Calculated properties

DFT-r2SCAN gives Y$_{5}$GeSe$_{4}$ (I4/m, #87) an interband part of Im ε(ω) at a photon energy of 3 eV of 5.8 and an interband part of Im ε(ω) at a photon energy of 5 eV of 6.7.
DFT-r2SCAN predicts that YZr2As3 (Immm) has an interband part of Im ε(ω) at a photon energy of 3 eV of 13 and an interband part of Im ε(ω) at a photon energy of 5 eV of 9.8.
DFT-r2SCAN gives ScZr$_{6}$In (P$\bar{6}$m2, #187) an interband part of Im ε(ω) at a photon energy of 0.5 eV of 95, an interband part of Im ε(ω) at a photon energy of 0.75 eV of 76, an interband part of Im ε(ω) at a photon energy of 1 eV of 56, an interband part of Im ε(ω) at a photon energy of 1.25 eV of 40, an interband part of Im ε(ω) at a photon energy of 1.5 eV of 29 and an interband part of Im ε(ω) at a photon energy of 2 eV of 24.
DFT-r2SCAN predicts that Hf3Pd2N (Cmmm) has an interband part of Im ε(ω) at a photon energy of 0.5 eV of 51, an interband part of Im ε(ω) at a photon energy of 0.75 eV of 35, an interband part of Im ε(ω) at a photon energy of 1 eV of 26, an interband part of Im ε(ω) at a photon energy of 1.25 eV of 22, an interband part of Im ε(ω) at a photon energy of 1.5 eV of 22 and an interband part of Im ε(ω) at a photon energy of 2 eV of 23.
DFT-r2SCAN gives Ti$_{3}$TaSn$_{2}$C$_{2}$ (P3m1, #156) an interband part of Im ε(ω) at a photon energy of 3 eV of 15 and an interband part of Im ε(ω) at a photon energy of 5 eV of 13.
DFT-r2SCAN gives InNbS$_{2}$ (P6$_{3}$/mmc, #194) an interband part of Im ε(ω) at a photon energy of 3 eV of 11 and an interband part of Im ε(ω) at a photon energy of 5 eV of 15.
DFT-r2SCAN gives LaPd$_{2}$SbAs (P4/nmm, #129) an interband part of Im ε(ω) at a photon energy of 3 eV of 11 and an interband part of Im ε(ω) at a photon energy of 5 eV of 7.7.
DFT-r2SCAN predicts that SmCr2Si2 (I4/mmm) has an interband part of Im ε(ω) at a photon energy of 3 eV of 17 and an interband part of Im ε(ω) at a photon energy of 5 eV of 7.5.